DFT results

We ran DFT-r2SCAN on the 193Ir Mössbauer spectrum of La2IrAgGe4 (space group Amm2) and found that its Ir quadrupole splitting is 0.42 mm/s, its V_zz at the Ir nucleus is 2.56 ×10²¹ V/m² and its Ir-site field-gradient asymmetry parameter is 0.68. When the 193Ir nuclear gamma resonance (NGR) spectrum of IrPdSb6 (iridium palladium antimonide) (space group No. 12) is calculated with r2SCAN+rVV10, the Ir quadrupole splitting is -0.55 mm/s, the V_zz at the Ir nucleus is -3.12 ×10²¹ V/m² and the Ir-site field-gradient asymmetry parameter is 0.96. We ran DFT-r2SCAN on the 193Ir Mössbauer spectrum of VIrPd2 (space group Amm2) and found that its Ir quadrupole splitting is 1.42 mm/s, its V_zz at the Ir nucleus is 9.03 ×10²¹ V/m² and its Ir-site field-gradient asymmetry parameter is 0.35. When tavorite-type Fe(SO4)F (space group No. 15) (600 K) is calculated with r2SCAN+U, the κ_L is 2.7 W/(m K), the lattice thermal conductivity κ_l in the absence of isotopic disorder is 2.7 W/(m K), the polycrystalline lattice thermal conductivity (100 nm grain size) is 2.3 W/(m K), the lattice thermal diffusivity is 0.87 mm²/s and the heat-capacity-weighted anharmonic phonon linewidth as a percentage of frequency is 4.3.